Relaxed structures from a DFT study of these cases, among others:
- tricarbonyl(trimethylenemethane)ruthenium adsorbed on a full inhibitor layer of acetone (bound by acetone → C3H5O* + ½ H2; 4.4 per nm²) on bare Ru(0001)
- the reaction Ru(tmm)(CO)3 → Ru(tmm)(CO)2* + CO* (Ru(tmm)(CO)3 = tricarbonyl(trimethylenemethane)ruthenium) at a full inhibitor layer of acetone (bound by acetone → C3H5O* + ½ H2; 4.4 per nm²) on bare Ru(0001)
- the reaction Ru(tmm)(CO)3 → C7H5O3Ru* + H* (by C-H scission; Ru(tmm)(CO)3 = tricarbonyl(trimethylenemethane)ruthenium) at a full inhibitor layer of acetone (bound by acetone → C3H5O* + ½ H2; 4.4 per nm²) on bare Ru(0001)
- the reaction [C3H5O]* + Ru(tmm)(CO)3 → [C3H5O]Ru(tmm)(CO)2* + CO (Ru(tmm)(CO)3 = tricarbonyl(trimethylenemethane)ruthenium) at a full inhibitor layer of acetone (bound by acetone → C3H5O* + ½ H2; 4.4 per nm²) on bare Ru(0001)
- tricarbonyl(trimethylenemethane)ruthenium adsorbed on a full inhibitor layer of acetone (bound by acetone → C3H5O* + ½ H2; 4.4 per nm²), less one molecule per cell, on bare Ru(0001)
- the reaction [C3H5O]* + Ru(tmm)(CO)3 → [C3H5O]Ru(tmm)(CO)2* + CO (Ru(tmm)(CO)3 = tricarbonyl(trimethylenemethane)ruthenium) at a full inhibitor layer of acetone (bound by acetone → C3H5O* + ½ H2; 4.4 per nm²), less one molecule per cell, on bare Ru(0001)
- the reaction Ru(tmm)(CO)3 → Ru(tmm)(CO)2* + CO* (Ru(tmm)(CO)3 = tricarbonyl(trimethylenemethane)ruthenium) at a full inhibitor layer of acetone (bound by acetone → C3H5O* + ½ H2; 4.4 per nm²), less one molecule per cell, on bare Ru(0001)
- the reaction Ru(tmm)(CO)3 → Ru(tmm)(CO)3* (between the inhibitors; Ru(tmm)(CO)3 = tricarbonyl(trimethylenemethane)ruthenium) at a full inhibitor layer of acetone (bound by acetone → C3H5O* + ½ H2; 4.4 per nm²), less one molecule per cell, on bare Ru(0001)

They can include metastable forms and reference structures, such as a clean host or a free molecule. Learned potentials proposed many of the starting structures, and made any amorphous part.

A slab (C28H41O10Ru101), relaxed in r2SCAN+rVV10 with the first 50 atoms held:
180
Lattice="13.485 0 0 -6.7425 11.6784 0 0 0 27.5" pbc="T T F"
Ru 0 1.557 6
Ru 2.697 1.557 6
Ru 5.394 1.557 6
Ru 8.091 1.557 6
Ru 10.788 1.557 6
Ru -1.349 3.893 6
Ru 1.348 3.893 6
Ru 4.045 3.893 6
Ru 6.742 3.893 6
Ru 9.439 3.893 6
Ru -2.697 6.229 6
Ru 0 6.229 6
Ru 2.697 6.229 6
Ru 5.394 6.229 6
Ru 8.091 6.229 6
Ru -4.046 8.564 6
Ru -1.349 8.564 6
Ru 1.348 8.564 6
Ru 4.045 8.564 6
Ru 6.742 8.564 6
Ru -5.394 10.9 6
Ru -2.697 10.9 6
Ru 0 10.9 6
Ru 2.697 10.9 6
Ru 5.394 10.9 6
Ru 1.348 0.779 8.126
Ru 4.045 0.779 8.126
Ru 6.742 0.779 8.126
Ru 9.439 0.779 8.126
Ru 12.136 0.779 8.126
Ru 0 3.114 8.126
Ru 2.697 3.114 8.126
Ru 5.394 3.114 8.126
Ru 8.091 3.114 8.126
Ru 10.788 3.114 8.126
Ru -1.349 5.45 8.126
Ru 1.348 5.45 8.126
Ru 4.045 5.45 8.126
Ru 6.742 5.45 8.126
Ru 9.439 5.45 8.126
Ru -2.697 7.786 8.126
Ru 0 7.786 8.126
Ru 2.697 7.786 8.126
Ru 5.394 7.786 8.126
Ru 8.091 7.786 8.126
Ru -4.046 10.121 8.126
Ru -1.349 10.121 8.126
Ru 1.348 10.121 8.126
Ru 4.045 10.121 8.126
Ru 6.742 10.121 8.126
Ru 0.005 1.548 10.245
Ru 2.707 1.546 10.232
Ru 5.407 1.557 10.213
Ru 8.085 1.56 10.224
Ru 10.79 1.559 10.235
Ru 4.042 3.894 10.249
Ru -2.693 6.223 10.227
Ru 8.084 6.224 10.247
Ru -4.057 8.571 10.242
Ru 1.338 8.552 10.249
Ru 4.024 8.569 10.224
Ru -2.712 10.885 10.245
Ru -0.015 10.904 10.242
Ru 2.696 10.879 10.233
Ru -1.354 3.893 10.254
Ru 1.344 3.907 10.255
Ru 6.744 3.898 10.274
Ru 9.427 3.884 10.259
Ru 0.007 6.232 10.278
Ru 2.695 6.236 10.261
Ru 5.396 6.222 10.25
Ru -1.347 8.556 10.281
Ru 6.74 8.578 10.256
Ru -5.396 10.892 10.259
Ru 5.391 10.896 10.252
Ru 1.401 0.811 12.298
Ru 4.074 0.753 12.338
Ru 6.761 0.778 12.267
Ru 9.414 0.76 12.253
Ru 12.119 0.76 12.28
Ru -0.034 3.097 12.298
Ru 2.665 3.075 12.264
Ru 5.385 3.088 12.295
Ru 10.745 3.118 12.314
Ru -1.334 5.4 12.321
Ru 4.07 5.391 12.323
Ru 6.753 5.462 12.311
Ru 9.484 5.493 12.277
Ru -2.733 7.745 12.295
Ru 5.359 7.802 12.267
Ru -4.047 10.109 12.281
Ru -1.349 10.139 12.313
Ru 1.335 10.131 12.265
Ru 4.032 10.127 12.341
Ru 6.757 10.166 12.342
Ru 8.079 3.089 12.399
Ru 1.411 5.428 12.38
Ru -0.051 7.848 12.424
Ru 2.708 7.817 12.363
Ru 8.035 7.777 12.361
H 1.366 7.144 13.315
C 3.922 8.592 13.843
C 8.4 1.727 14.094
O 2.271 1.965 14.063
O -3.688 6.57 14.119
H 4.916 8.023 14.064
H 9.182 0.902 14.166
C 4.693 1.726 14.201
C 7.41 6.797 14.245
H 4.801 2.838 14.258
O 10.29 3.15 14.327
H 7.333 5.677 14.26
C 11.876 0.448 14.382
C 3.358 1.207 14.361
O -0.212 2.985 14.413
C -1.223 5.127 14.43
O -1.185 10.352 14.407
H 4.327 11.372 14.351
C 8.994 2.987 14.514
O 1.663 5.02 14.487
C 4.005 5.272 14.495
H 3.903 6.362 14.507
C 8.729 7.309 14.452
C -0.595 8.076 14.523
O 6.843 10.495 14.451
H 7.517 1.395 14.646
H -1.597 7.61 14.555
H -0.385 5.759 14.732
H 5.45 1.199 14.775
H 6.63 7.272 14.829
H 1.553 9.506 14.814
H 11.523 1.327 14.913
H -2.114 5.521 14.918
C -0.835 3.865 15.032
C 2.774 4.739 15.007
H 4.892 4.953 15.039
C 6.266 11.483 14.984
C 3.675 9.28 15.092
C -0.815 9.384 15.108
H -4.501 11.218 15.111
H 0.036 7.478 15.179
H -3.602 8.95 15.184
C 3.098 0.151 15.389
C -4.481 8.369 15.472
C 2.368 9.713 15.51
H -2.774 11.197 15.515
H 7.309 3.733 15.644
H 8.749 4.79 15.646
H 8.159 9.045 15.583
C 8.4 3.758 15.658
H 5.623 8.955 16.015
H 2.29 10.656 16.046
H 0.637 1.188 16.092
H 1.895 3.225 16.225
C 2.759 3.885 16.239
C 4.637 9.379 16.164
C 0.034 0.299 16.3
H 2.879 0.642 16.346
H 3.679 3.308 16.326
H -4.271 7.882 16.433
C -1.105 3.64 16.494
H 11.562 2.921 16.58
H 8.74 3.304 16.598
C -0.713 9.598 16.584
H 4.636 10.297 16.742
Ru 3.045 8.066 16.837
H -0.922 10.634 16.847
H -6.091 11.231 16.796
H 12.695 0.606 16.943
H 0.283 9.317 16.934
H -0.228 3.221 16.987
H -1.395 4.563 16.989
H 2.7 4.537 17.115
C 1.504 6.95 17.065
H -1.421 8.936 17.091
O 0.6 6.299 17.363
C 4.308 6.746 17.403
O 5.131 6.028 17.768
C 2.82 9.006 18.442
O 2.719 9.558 19.446

A slab (C28H41O10Ru101), relaxed in r2SCAN+rVV10 with the first 50 atoms held:
180
Lattice="13.485 0 0 -6.7425 11.6784 0 0 0 27.5" pbc="T T F"
Ru 0 1.557 6
Ru 2.697 1.557 6
Ru 5.394 1.557 6
Ru 8.091 1.557 6
Ru 10.788 1.557 6
Ru -1.349 3.893 6
Ru 1.348 3.893 6
Ru 4.045 3.893 6
Ru 6.742 3.893 6
Ru 9.439 3.893 6
Ru -2.697 6.229 6
Ru 0 6.229 6
Ru 2.697 6.229 6
Ru 5.394 6.229 6
Ru 8.091 6.229 6
Ru -4.046 8.564 6
Ru -1.349 8.564 6
Ru 1.348 8.564 6
Ru 4.045 8.564 6
Ru 6.742 8.564 6
Ru -5.394 10.9 6
Ru -2.697 10.9 6
Ru 0 10.9 6
Ru 2.697 10.9 6
Ru 5.394 10.9 6
Ru 1.348 0.779 8.126
Ru 4.045 0.779 8.126
Ru 6.742 0.779 8.126
Ru 9.439 0.779 8.126
Ru 12.136 0.779 8.126
Ru 0 3.114 8.126
Ru 2.697 3.114 8.126
Ru 5.394 3.114 8.126
Ru 8.091 3.114 8.126
Ru 10.788 3.114 8.126
Ru -1.349 5.45 8.126
Ru 1.348 5.45 8.126
Ru 4.045 5.45 8.126
Ru 6.742 5.45 8.126
Ru 9.439 5.45 8.126
Ru -2.697 7.786 8.126
Ru 0 7.786 8.126
Ru 2.697 7.786 8.126
Ru 5.394 7.786 8.126
Ru 8.091 7.786 8.126
Ru -4.046 10.121 8.126
Ru -1.349 10.121 8.126
Ru 1.348 10.121 8.126
Ru 4.045 10.121 8.126
Ru 6.742 10.121 8.126
Ru 2.706 1.547 10.233
Ru 0.004 1.55 10.247
Ru 5.406 1.557 10.212
Ru 8.086 1.561 10.225
Ru 10.79 1.559 10.235
Ru 4.043 3.894 10.249
Ru -2.694 6.224 10.227
Ru 5.397 6.222 10.25
Ru 8.084 6.224 10.246
Ru -4.057 8.572 10.242
Ru 1.339 8.553 10.249
Ru 4.024 8.57 10.226
Ru -2.713 10.887 10.245
Ru -0.015 10.905 10.242
Ru 2.697 10.88 10.233
Ru -1.354 3.894 10.253
Ru 1.344 3.907 10.255
Ru 6.744 3.898 10.274
Ru 9.427 3.885 10.259
Ru 0.007 6.234 10.277
Ru 2.696 6.235 10.26
Ru -1.347 8.557 10.28
Ru 6.742 8.579 10.255
Ru -5.396 10.894 10.26
Ru 5.39 10.896 10.253
Ru 1.398 0.813 12.299
Ru 4.073 0.755 12.341
Ru 6.759 0.778 12.265
Ru 9.413 0.761 12.257
Ru 12.122 0.76 12.283
Ru -0.034 3.101 12.3
Ru 2.665 3.076 12.265
Ru 5.386 3.089 12.296
Ru 10.747 3.117 12.312
Ru -1.335 5.404 12.318
Ru 4.071 5.39 12.326
Ru 6.752 5.462 12.312
Ru 9.485 5.492 12.277
Ru -2.734 7.744 12.295
Ru 5.361 7.802 12.268
Ru -4.047 10.11 12.282
Ru -1.35 10.14 12.313
Ru 1.336 10.132 12.265
Ru 4.031 10.127 12.342
Ru 6.757 10.165 12.341
Ru 8.081 3.088 12.398
Ru 1.412 5.429 12.378
Ru 2.711 7.818 12.361
Ru 8.035 7.774 12.365
Ru -0.05 7.85 12.422
H 1.366 7.141 13.31
C 3.924 8.584 13.844
C 8.417 1.742 14.102
O 2.275 1.976 14.064
O -3.684 6.574 14.112
H 4.918 8.014 14.063
H 9.188 0.904 14.165
C 4.699 1.728 14.198
C 7.412 6.787 14.241
H 4.812 2.839 14.256
O 10.309 3.158 14.331
H 7.345 5.665 14.257
H 4.339 11.375 14.349
C 11.892 0.447 14.39
C 3.361 1.212 14.358
O -0.231 2.994 14.414
C -1.217 5.146 14.43
C 8.728 7.312 14.444
O -1.189 10.352 14.408
O 6.846 10.481 14.447
C 9.022 2.988 14.535
O 1.66 5.019 14.482
C 4.003 5.263 14.5
H 3.908 6.354 14.529
H -1.59 7.616 14.546
C -0.588 8.08 14.523
H 7.531 1.414 14.652
H -0.344 5.745 14.693
H 5.455 1.198 14.772
H 6.628 7.253 14.828
H 1.564 9.524 14.826
H 11.54 1.324 14.926
H -2.085 5.581 14.92
C -0.873 3.869 15.026
C 2.767 4.733 15.008
H 4.887 4.935 15.044
C 6.276 11.469 14.989
C 3.686 9.276 15.093
C -0.814 9.386 15.108
H -4.498 11.221 15.102
H 0.037 7.478 15.18
H -3.607 8.95 15.187
C 3.098 0.157 15.386
C -4.486 8.366 15.47
C 2.385 9.72 15.517
H -2.775 11.205 15.518
H 8.153 9.04 15.584
H 7.341 3.732 15.674
C 8.432 3.765 15.676
H 8.775 4.799 15.651
H 5.632 8.931 16.015
H 0.602 1.184 16.14
H 2.319 10.661 16.058
C 2.74 3.885 16.243
C 4.649 9.364 16.165
C 0.045 0.258 16.315
H 2.869 0.647 16.341
H 1.846 3.265 16.256
H 3.635 3.265 16.309
H -4.276 7.876 16.43
C -1.158 3.649 16.482
H 8.784 3.32 16.615
C -0.711 9.598 16.584
H -1.339 2.597 16.691
H 4.656 10.28 16.746
H -2.006 4.249 16.804
Ru 3.048 8.065 16.838
H -6.042 11.199 16.773
H 0.302 9.368 16.923
H -0.969 10.621 16.854
H 12.703 0.494 16.983
H -0.285 3.974 17.055
H 2.74 4.541 17.118
C 1.493 6.966 17.069
H -1.375 8.896 17.097
O 0.58 6.329 17.373
C 4.304 6.743 17.42
O 5.124 6.028 17.794
C 2.83 9.031 18.428
O 2.733 9.614 19.415

A slab (C28H41O10Ru101), relaxed in r2SCAN+rVV10 with the first 50 atoms held:
180
Lattice="13.485 0 0 -6.7425 11.6784 0 0 0 27.5" pbc="T T F"
Ru 0 1.557 6
Ru 2.697 1.557 6
Ru 5.394 1.557 6
Ru 8.091 1.557 6
Ru 10.788 1.557 6
Ru -1.349 3.893 6
Ru 1.348 3.893 6
Ru 4.045 3.893 6
Ru 6.742 3.893 6
Ru 9.439 3.893 6
Ru -2.697 6.229 6
Ru 0 6.229 6
Ru 2.697 6.229 6
Ru 5.394 6.229 6
Ru 8.091 6.229 6
Ru -4.046 8.564 6
Ru -1.349 8.564 6
Ru 1.348 8.564 6
Ru 4.045 8.564 6
Ru 6.742 8.564 6
Ru -5.394 10.9 6
Ru -2.697 10.9 6
Ru 0 10.9 6
Ru 2.697 10.9 6
Ru 5.394 10.9 6
Ru 1.348 0.779 8.126
Ru 4.045 0.779 8.126
Ru 6.742 0.779 8.126
Ru 9.439 0.779 8.126
Ru 12.136 0.779 8.126
Ru 0 3.114 8.126
Ru 2.697 3.114 8.126
Ru 5.394 3.114 8.126
Ru 8.091 3.114 8.126
Ru 10.788 3.114 8.126
Ru -1.349 5.45 8.126
Ru 1.348 5.45 8.126
Ru 4.045 5.45 8.126
Ru 6.742 5.45 8.126
Ru 9.439 5.45 8.126
Ru -2.697 7.786 8.126
Ru 0 7.786 8.126
Ru 2.697 7.786 8.126
Ru 5.394 7.786 8.126
Ru 8.091 7.786 8.126
Ru -4.046 10.121 8.126
Ru -1.349 10.121 8.126
Ru 1.348 10.121 8.126
Ru 4.045 10.121 8.126
Ru 6.742 10.121 8.126
Ru 5.392 1.547 10.22
Ru 8.086 1.563 10.234
Ru 10.794 1.558 10.247
Ru 4.036 3.898 10.237
Ru 6.743 3.897 10.218
Ru -2.696 6.223 10.244
Ru 2.708 6.223 10.242
Ru 5.39 6.23 10.191
Ru 8.098 6.23 10.247
Ru -4.056 8.559 10.243
Ru 1.349 8.573 10.24
Ru 4.041 8.573 10.234
Ru -2.693 10.894 10.241
Ru 2.68 10.89 10.228
Ru 5.407 10.909 10.24
Ru 2.697 1.549 10.257
Ru 0.008 1.562 10.254
Ru -1.344 3.888 10.263
Ru 1.347 3.889 10.267
Ru 9.441 3.897 10.253
Ru -0.003 6.225 10.253
Ru -1.348 8.569 10.254
Ru 6.74 8.553 10.27
Ru -5.392 10.898 10.26
Ru 0.018 10.882 10.269
Ru 5.396 3.089 12.247
Ru 1.337 0.75 12.312
Ru 4.093 0.815 12.305
Ru 6.738 0.785 12.274
Ru 9.435 0.823 12.276
Ru 12.173 0.785 12.301
Ru -0.005 3.127 12.326
Ru 2.705 3.09 12.315
Ru 8.065 3.112 12.29
Ru 10.757 3.114 12.314
Ru -1.325 5.433 12.299
Ru 9.438 5.444 12.319
Ru 1.394 5.451 12.314
Ru 4.066 5.453 12.305
Ru 6.733 5.479 12.255
Ru 8.065 7.728 12.333
Ru -2.695 7.773 12.302
Ru -0.011 7.782 12.287
Ru 2.709 7.761 12.333
Ru 5.322 7.823 12.343
Ru -4.014 10.119 12.29
Ru 6.764 10.096 12.312
Ru 4.056 10.15 12.333
Ru -1.417 10.128 12.379
Ru 1.39 10.125 12.55
H -0.039 10.829 13.412
C 1.548 8.302 13.934
C 5.184 9.206 13.893
C 2.631 11.043 13.919
C 4.992 1.921 14.138
H 5.423 2.997 14.088
H 6.757 5.62 14.103
C 7.216 6.68 14.168
H -3.891 10.068 14.169
C -2.739 10.201 14.206
O 9.353 0.513 14.4
O 1.215 0.564 14.416
C 12.318 0.747 14.403
O 2.822 2.788 14.443
C 8.103 3.033 14.416
O 10.501 3.104 14.438
O -0.032 3.256 14.441
C -1.204 5.341 14.404
O 1.647 5.405 14.439
C 4.02 5.449 14.436
O 9.318 5.66 14.432
O -2.497 7.875 14.397
O 0.467 7.863 14.371
O 6.242 9.619 14.439
H 4.216 6.518 14.616
H 5.745 1.324 14.658
H -0.64 6.212 14.745
H 6.508 7.294 14.716
Ru 3.164 9.26 14.699
H 11.821 1.617 14.837
H 7.621 2.119 14.782
H -2.205 5.48 14.82
C 8.469 6.51 14.84
H -2.558 11.111 14.765
H 4.983 11.584 14.767
C 3.759 2.046 14.861
H 7.534 3.848 14.884
C -2.247 9.019 14.867
C 0.139 0.623 15.036
C -0.587 4.189 15.043
H 4.797 4.898 14.976
C 2.717 5.222 15.045
C 9.429 3.027 15.053
H 8.482 8.299 16.001
H -0.528 9.63 15.996
H 2.903 0.536 16.098
C 8.718 7.238 16.126
C -1.498 9.133 16.148
C 3.603 1.367 16.191
H -3.735 7.118 16.444
C 1.833 9.227 16.444
C 0.215 0.523 16.536
C 9.487 2.912 16.55
C -0.636 4.135 16.544
C 2.609 4.864 16.504
C 3.991 8.109 16.469
H 5.078 8.148 16.522
C 3.881 10.472 16.455
H 4.961 10.493 16.511
H 3.346 11.409 16.521
H 4.555 1.001 16.574
H 2.029 3.947 16.593
H 3.538 7.139 16.593
H -1.292 8.143 16.553
H 1.362 8.241 16.559
C 3.217 9.266 16.794
H -6.24 11.179 16.799
H 0.985 1.193 16.918
H 3.177 2.075 16.904
H 8.627 2.364 16.93
H 10.408 2.425 16.866
H -0.121 3.263 16.94
H -1.68 4.118 16.856
H 8.04 6.851 16.894
H -2.066 9.731 16.867
H 12.745 0.748 17.005
H 9.457 3.923 16.97
H 3.585 4.735 16.967
H -0.203 5.048 16.952
H 2.064 5.654 17.026

A slab (C28H41O10Ru101, net moment 0.9 μB), relaxed in r2SCAN+rVV10 with the first 50 atoms held:
180
Lattice="13.485 0 0 -6.7425 11.6784 0 0 0 27.5" pbc="T T F"
Ru 0 1.557 6
Ru 2.697 1.557 6
Ru 5.394 1.557 6
Ru 8.091 1.557 6
Ru 10.788 1.557 6
Ru -1.349 3.893 6
Ru 1.348 3.893 6
Ru 4.045 3.893 6
Ru 6.742 3.893 6
Ru 9.439 3.893 6
Ru -2.697 6.229 6
Ru 0 6.229 6
Ru 2.697 6.229 6
Ru 5.394 6.229 6
Ru 8.091 6.229 6
Ru -4.046 8.564 6
Ru -1.349 8.564 6
Ru 1.348 8.564 6
Ru 4.045 8.564 6
Ru 6.742 8.564 6
Ru -5.394 10.9 6
Ru -2.697 10.9 6
Ru 0 10.9 6
Ru 2.697 10.9 6
Ru 5.394 10.9 6
Ru 1.348 0.779 8.126
Ru 4.045 0.779 8.126
Ru 6.742 0.779 8.126
Ru 9.439 0.779 8.126
Ru 12.136 0.779 8.126
Ru 0 3.114 8.126
Ru 2.697 3.114 8.126
Ru 5.394 3.114 8.126
Ru 8.091 3.114 8.126
Ru 10.788 3.114 8.126
Ru -1.349 5.45 8.126
Ru 1.348 5.45 8.126
Ru 4.045 5.45 8.126
Ru 6.742 5.45 8.126
Ru 9.439 5.45 8.126
Ru -2.697 7.786 8.126
Ru 0 7.786 8.126
Ru 2.697 7.786 8.126
Ru 5.394 7.786 8.126
Ru 8.091 7.786 8.126
Ru -4.046 10.121 8.126
Ru -1.349 10.121 8.126
Ru 1.348 10.121 8.126
Ru 4.045 10.121 8.126
Ru 6.742 10.121 8.126
Ru 5.393 1.547 10.221
Ru 8.086 1.562 10.235
Ru 10.794 1.556 10.248
Ru 4.036 3.898 10.237
Ru 6.744 3.896 10.218
Ru -2.696 6.223 10.244
Ru 2.707 6.224 10.247
Ru 5.391 6.229 10.189
Ru 8.098 6.229 10.245
Ru -4.055 8.559 10.24
Ru 1.353 8.574 10.244
Ru 4.04 8.569 10.236
Ru -2.694 10.895 10.24
Ru 2.682 10.891 10.228
Ru 5.405 10.908 10.243
Ru 0.007 1.563 10.255
Ru 2.697 1.551 10.256
Ru -1.343 3.888 10.262
Ru 1.347 3.89 10.268
Ru 9.441 3.896 10.252
Ru -0.002 6.226 10.252
Ru -1.348 8.57 10.254
Ru 6.74 8.554 10.265
Ru -5.392 10.901 10.257
Ru 0.018 10.882 10.277
Ru 5.396 3.089 12.249
Ru 1.338 0.753 12.309
Ru 4.092 0.816 12.305
Ru 6.737 0.786 12.277
Ru 9.438 0.824 12.282
Ru 12.174 0.788 12.302
Ru -0.005 3.129 12.327
Ru 2.705 3.093 12.314
Ru 8.067 3.112 12.291
Ru 10.758 3.114 12.312
Ru -1.327 5.435 12.296
Ru 9.438 5.445 12.318
Ru 1.394 5.454 12.316
Ru 4.066 5.452 12.302
Ru 6.734 5.479 12.254
Ru 8.067 7.728 12.332
Ru -2.697 7.773 12.299
Ru -0.018 7.779 12.287
Ru 2.711 7.762 12.343
Ru 5.337 7.822 12.333
Ru -4.02 10.118 12.287
Ru 6.769 10.101 12.307
Ru -1.42 10.131 12.38
Ru 4.061 10.147 12.358
Ru 1.382 10.124 12.561
H -0.046 10.838 13.417
C 5.211 9.216 13.848
C 1.503 8.326 13.9
C 2.651 11.047 13.905
C 4.992 1.935 14.142
H 5.419 3.014 14.087
H 6.757 5.62 14.1
C 7.215 6.681 14.166
H -3.937 10.059 14.157
C -2.786 10.213 14.2
O 9.369 0.514 14.406
O 1.217 0.568 14.418
C 12.319 0.75 14.405
O 2.817 2.792 14.444
C 8.107 3.027 14.418
O 10.504 3.113 14.438
O -0.036 3.264 14.446
C -1.211 5.348 14.4
O 1.644 5.418 14.443
C 4.013 5.459 14.436
O 9.317 5.661 14.435
O -2.506 7.888 14.397
O 0.435 7.88 14.377
H 4.171 6.544 14.543
O 6.218 9.617 14.481
H 5.746 1.341 14.663
H -0.629 6.212 14.731
H 6.507 7.297 14.711
Ru 3.103 9.261 14.726
H 11.83 1.627 14.835
H 7.625 2.113 14.785
H -2.208 5.503 14.818
C 8.468 6.513 14.837
C -2.266 9.042 14.846
H -2.617 11.126 14.756
H 4.977 11.595 14.771
C 3.758 2.053 14.861
H 7.538 3.843 14.885
C 0.141 0.625 15.036
C -0.605 4.193 15.043
H 4.81 4.959 14.993
C 2.718 5.222 15.044
C 9.434 3.026 15.053
H 8.485 8.309 15.989
H -0.626 9.809 15.978
H 2.888 0.555 16.105
C 8.718 7.249 16.119
C -1.507 9.179 16.128
C 3.601 1.375 16.192
H -3.734 7.128 16.438
H 5.196 8.193 16.441
C 1.941 9.062 16.438
C 0.22 0.522 16.537
C -0.667 4.143 16.545
C 2.612 4.844 16.498
C 4.116 8.083 16.452
H -1.179 8.202 16.476
C 3.854 10.467 16.508
H 4.93 10.563 16.51
H 4.55 0.995 16.569
C 9.496 2.904 16.55
H 1.978 3.965 16.59
H 3.725 7.087 16.587
H 3.259 11.361 16.629
H 1.25 8.26 16.672
C 3.31 9.198 16.813
H -6.208 11.186 16.801
H 0.97 1.214 16.918
H 3.191 2.089 16.908
H 8.646 2.338 16.927
H 10.428 2.436 16.864
H -0.229 3.231 16.945
H -1.707 4.226 16.857
H 3.588 4.649 16.94
H -0.149 5.013 16.95
H 8.041 6.866 16.891
H -2.14 9.658 16.882
H 12.745 0.726 17.007
H 9.445 3.911 16.979
H 2.133 5.661 17.045

A slab (C25H36O9Ru101), relaxed in r2SCAN+rVV10 with the first 50 atoms held:
171
Lattice="13.485 0 0 -6.7425 11.6784 0 0 0 27.5" pbc="T T F"
Ru 0 1.557 6
Ru 2.697 1.557 6
Ru 5.394 1.557 6
Ru 8.091 1.557 6
Ru 10.788 1.557 6
Ru -1.349 3.893 6
Ru 1.348 3.893 6
Ru 4.045 3.893 6
Ru 6.742 3.893 6
Ru 9.439 3.893 6
Ru -2.697 6.229 6
Ru 0 6.229 6
Ru 2.697 6.229 6
Ru 5.394 6.229 6
Ru 8.091 6.229 6
Ru -4.046 8.564 6
Ru -1.349 8.564 6
Ru 1.348 8.564 6
Ru 4.045 8.564 6
Ru 6.742 8.564 6
Ru -5.394 10.9 6
Ru -2.697 10.9 6
Ru 0 10.9 6
Ru 2.697 10.9 6
Ru 5.394 10.9 6
Ru 1.348 0.779 8.126
Ru 4.045 0.779 8.126
Ru 6.742 0.779 8.126
Ru 9.439 0.779 8.126
Ru 12.136 0.779 8.126
Ru 0 3.114 8.126
Ru 2.697 3.114 8.126
Ru 5.394 3.114 8.126
Ru 8.091 3.114 8.126
Ru 10.788 3.114 8.126
Ru -1.349 5.45 8.126
Ru 1.348 5.45 8.126
Ru 4.045 5.45 8.126
Ru 6.742 5.45 8.126
Ru 9.439 5.45 8.126
Ru -2.697 7.786 8.126
Ru 0 7.786 8.126
Ru 2.697 7.786 8.126
Ru 5.394 7.786 8.126
Ru 8.091 7.786 8.126
Ru -4.046 10.121 8.126
Ru -1.349 10.121 8.126
Ru 1.348 10.121 8.126
Ru 4.045 10.121 8.126
Ru 6.742 10.121 8.126
Ru 2.704 1.544 10.239
Ru -0.003 1.558 10.243
Ru 5.398 1.561 10.215
Ru 10.79 1.564 10.248
Ru 5.386 6.224 10.25
Ru 8.092 6.215 10.247
Ru -4.052 8.568 10.234
Ru 1.35 8.558 10.212
Ru -2.705 10.889 10.249
Ru 5.4 10.899 10.248
Ru 8.088 1.563 10.267
Ru -1.353 3.884 10.258
Ru 1.344 3.898 10.256
Ru 4.039 3.895 10.258
Ru 6.741 3.892 10.259
Ru 9.438 3.889 10.27
Ru -2.708 6.217 10.255
Ru -0.015 6.221 10.256
Ru 2.687 6.231 10.26
Ru -1.339 8.565 10.261
Ru 4.038 8.554 10.257
Ru 6.739 8.58 10.253
Ru -5.41 10.892 10.269
Ru -0.012 10.907 10.257
Ru 2.699 10.905 10.252
Ru 1.384 0.816 12.298
Ru 6.745 0.774 12.282
Ru 9.415 0.764 12.27
Ru -0.034 3.122 12.274
Ru 2.664 3.07 12.282
Ru 5.387 3.086 12.301
Ru 8.086 3.089 12.346
Ru -1.344 5.44 12.277
Ru 1.342 5.442 12.34
Ru 4.021 5.448 12.336
Ru 6.721 5.454 12.295
Ru 9.461 5.487 12.324
Ru -2.695 7.781 12.27
Ru 2.686 7.805 12.284
Ru 5.381 7.786 12.275
Ru -4.06 10.107 12.274
Ru -1.372 10.096 12.331
Ru 1.344 10.119 12.306
Ru 4.038 10.117 12.312
Ru 4.073 0.747 12.354
Ru 12.12 0.744 12.364
Ru 10.791 3.118 12.354
Ru -0.011 7.778 12.36
Ru 8.062 7.754 12.351
Ru 6.762 10.143 12.355
O 2.339 2.047 14.12
C 7.158 6.817 14.128
C 0.87 8.716 14.112
C 4.463 11.496 14.135
C 4.752 1.723 14.196
H 6.94 5.7 14.222
H 1.116 9.825 14.217
H 4.131 10.4 14.196
H 4.854 2.845 14.256
O 9.453 6.151 14.308
O -1.406 9.454 14.303
C 3.398 1.229 14.367
H 8.489 1.648 14.449
H 3.668 6.757 14.424
O 6.643 10.572 14.391
C 8.335 2.744 14.491
O 10.65 3.257 14.476
O 1.47 5.246 14.455
C 3.801 5.665 14.507
C 8.54 7.099 14.477
C -0.526 8.467 14.453
H 6.395 7.406 14.649
H 1.609 8.105 14.635
C 5.84 11.599 14.561
H 10.488 0.443 14.672
H 5.525 1.207 14.764
C 9.535 3.338 15.048
C 2.594 5.059 14.998
H 7.446 2.939 15.092
H 4.684 5.437 15.105
H -4.529 11.256 15.061
H -1.878 6.992 15.238
H -3.647 8.631 15.236
C 3.126 0.114 15.336
H 0.502 1.359 15.302
H -2.782 11.091 15.369
H -0.163 6.598 15.458
C -0.892 7.409 15.456
C -4.615 8.18 15.464
H 3.516 8.823 15.518
H 8.104 8.955 15.466
C -0.479 0.958 15.557
H 12.287 1.775 15.611
H 3.478 3.53 16.203
C 2.627 4.214 16.236
O 0.51 11.26 16.214
H 2.975 0.537 16.339
H 1.703 3.652 16.344
C 9.487 4.01 16.384
H 8.631 4.686 16.424
H 5.013 9.449 16.375
H 13.085 0.479 16.542
H 8.938 7.735 16.466
H -0.931 7.868 16.454
C 4.016 9.028 16.458
H 10.405 4.563 16.571
H 1.765 7.619 16.781
C 1.334 10.779 16.846
H 2.773 4.869 17.101
H 9.343 3.252 17.161
C 3.68 8.242 17.602
C 2.307 7.849 17.69
Ru 2.696 10.043 17.977
C 10.399 0.008 18.136
O 10.97 0.994 18.247
H 1.964 7.349 18.588
C 4.265 8.682 18.829
H 5.263 9.103 18.808
C 1.69 10.223 19.59
H 3.968 8.202 19.753
O 1.103 10.291 20.569
